Calculated properties

1. barium yttrium oxide (Cmcm), substitutional Ac on the Ba site, 1 out of 4: r2SCAN meta-GGA calculated widest gap near the Fermi level 3.279 eV, calculated gap between filled and empty levels 0.000 eV